Computed values

Calculations on tetragonal Zn₄SnSeTe₄ (No. 99) with LAK (remark: doubtful) yield an electronic DOS in a window of about ±0.2 eV centered on the Fermi energy of 0.372 states/eV per atom. Calculations on hexagonal Pd₆TlBBi (No. 174) with WC yield an electronic DOS in a window of about ±0.2 eV centered on the Fermi energy of 0.363 states/eV per atom.